DFT results

## Sc₂V₂O₇ (#12), ferromagnetic order
r²SCAN results
maximum site-projected spin moment: 1.030 μ_B

## LiCrS₂ (#164), in the unit cell of LiCrSe₂
GGA-PBEsol results
maximum site-projected spin moment: 2.945 μ_B
magnetocrystalline anisotropy energy E_MCA (positive favors an easy axis): 0.012 meV/atom
magnetocrystalline anisotropy energy density (positive for an easy axis): 0.112 MJ/m³
element-resolved orbital moment for the most magnetic element: -0.024 μ_B
observed: unstrained LiCrS2 (P-3m1): ordered moment 2.26 μB (for Cr, powder neutron diffraction)